MACE-MPA-0 (machine-learned potential) predicts that MnFe3 (Pm-3m) (+1.5% (001) biaxial strain) has a lowest q = 0 optical phonon frequency ν_opt (minus sign if imaginary) of 131.6 cm^-1. PET-OMat-S (machine-learned potential) predicts that InGa3N4 (P-43m) has a lowest q = 0 optical phonon frequency ν_opt (minus sign if imaginary) of 147.2 cm^-1.